Computed values

Q: What does ωB97M-V//ωB97X-D3(BJ) give for gaseous YPhCl2 (name: dichloro(phenyl)yttrium)?
A: The C 2p share of the orbital emptied by vertical ionization is 68 %, the C 2s share of the orbital emptied by vertical ionization is 9 %, the Y 4d share of the orbital emptied by vertical ionization is 9 %, the H 1s share of the orbital emptied by vertical ionization is 4 %, the share of the orbital emptied by vertical ionization that lies outside the free atoms' occupied shells is 4 % and the root-mean-square radius of the orbital emptied by vertical ionization is 1.6 Å.

Q: What does PBEsol ΔSCF on r2SCAN+rVV10 geometries give for a C atom (bonded to 3 H and C; one of 2 alike) of intact adsorbed acetylacetone (enol) on uncovered (0001) face of cobalt (surface coverage 1.19 nm⁻²) (remark: not checked against measurements)?
A: The core-level C 1s binding-energy shift (relative to C bonded to 3 H and C in gaseous Hacac, a mean over 2 such atoms, after adding the adsorbate-free surface's work function) is -1.43 eV.